Simulation summary

compound  symmetry  case  functional  result
U2SbN2  #164  (11-20)-oriented surface, 3.8 Å thick film  PBEsol  density of states within about 0.2 eV of the Fermi level 2.486 states/eV per atom; spin polarisation near the Fermi level 96.74 %; largest spin moment on one atom 1.138 μB
Nb4Mo  #87  -  optB86b-vdW  density of states within about 0.2 eV of the Fermi level 1.159 states/eV per atom